First-principles data

Calculations on the reaction Hf(NMe2)4 → HfC8H24N4(H)* (in which the surface's O-H bond parts, with what it took from the surface in brackets; Hf(NMe2)4 = tetrakis(dimethylamido)hafnium) at a full inhibitor layer of dichlorodimethylsilane (bound by SiMe2Cl2 + H* → SiC2H6Cl* + HCl; 3.3 per nm²), less one molecule per cell, on a-HfO<sub>2</sub> with an OH site density of 6.7 sites/nm² (surface cell area 1.19 nm², p = 10 Pa) with transition-state theory on HSE06-D3(BJ)//r²SCAN+rVV10 (remark: not checked against measurements; one patch of a glass that a learned potential made; with estimated vibrations) yield a log10 of the rate constant of the reaction from the adsorbed state in s⁻¹ (250 °C) of 1.3.
Calculations on the reaction Ru(acac)2(CO)2 → Ru(acac)(CO)2* + acac* (Ru(acac)2(CO)2 = bis(acetylacetonato)dicarbonylruthenium) at a full inhibitor layer of acetic acid (bound by AcOH → C2H3O2* + ½ H2; 7.6 per nm²) on bare Ru(0001) (1.57 nm² cell, gas at 10 Pa) with transition-state theory on optB88-vdW//r²SCAN+rVV10 (remark: not checked against measurements; a surface atom is drawn up, over an unknown barrier; from a constrained structure, not a true saddle; with estimated vibrations) yield a log10 of the rate constant of the reaction from the adsorbed state in s⁻¹ (250 °C) of -55.3.